First-principles data

[r2SCAN+rVV10] Na2CrF4(010) [P21/c], 9.4 Å thick film: net spin moment = 0.57 μ_B/atom
[PBEsol] MnFe3(100) [I4/mmm], 5.1 Å thick film (remark: doubtful): net spin moment = 2.16 μ_B/atom
[HSE06] UNi2P2(100) [I4/mmm], 7.4 Å thick film: net spin moment = 0.49 μ_B/atom
[HISS] Ca3FeN3 [Cmcm], (001) surface, 5.0 Å film: net spin moment = 0.43 μ_B/atom
[BEEF-vdW] RhCo [P4/mmm]: net spin moment = 1.30 μ_B/atom
[r2SCAN] Fe2Ir [C2/m]: net spin moment = 2.16 μ_B/atom
[r2SCAN] TbOCl(100) [P4/nmm], 3.9 Å thick film: net spin moment = 2.00 μ_B/atom
[r2SCAN] Co2PdNi2 [I4/mmm]: net spin moment = 1.12 μ_B/atom
[r2SCAN] TaWCo6 [Pmm2]: net spin moment = 0.75 μ_B/atom
[PBEsol] Sm2SbO2 [I4/mmm]: net spin moment = 2.04 μ_B/atom
[PBEsol] Ni2Fe2CoPd2 [Pm]: net spin moment = 1.31 μ_B/atom
[HSE06] Ti2NiAl3 [P63/mmc] (remark: doubtful): net spin moment = 0.50 μ_B/atom
[TM] Fe4RuCo4Ni [Pm] (remark: doubtful): net spin moment = 1.92 μ_B/atom
[LDA] TiW2Mn, (110) film, about 9 Å thick, with Hf for the outermost Ti: net spin moment = 0.09 μ_B/atom
[HSE06] FePtCu [Imm2], (110) surface, 8.6 Å film: net spin moment = 1.24 μ_B/atom
[HISS] Nb2FeGa3(10-10) [P63/mmc], 13.1 Å thick film: net spin moment = 0.41 μ_B/atom